DFT results

Cs3BaBiZrTe3 (space group P21/c); r2SCAN meta-GGA; ρ 4.33 g cm⁻³; energy above the convex hull of competing phases 98 meV atom⁻¹; crystal binding energy relative to isolated atoms 3.29 eV atom⁻¹